r²SCAN predicts that NiCuAl2 in P4/mmm (remark: doubtful: it includes the strain energy of another functional's geometry) has a formation energy of -0.47 eV/atom.
PBEsol predicts that YNiPt4 in Cmmm has a density of 15.36 g/cm³, a mean distance to the nearest neighbour of 2.621 Å, a lattice constant a of 5.335 Å, a lattice constant b of 8.662 Å, a lattice constant c of 4.343 Å and a mean distance from Ni to its 6 nearest neighbours of 2.554 Å.
HSE03 predicts that a (010) slab of Sc2TiSiO7 in Cm (thickness t = 4.3 Å) has a calculated band gap of 4.63 eV.
PBE gives P substituting for O (1-fold site) in ScTlMo2O8 in P-3m1 (4.17% P) a net spin moment of the cell of 1 μB and a largest spin moment on one atom of 0.706 μB.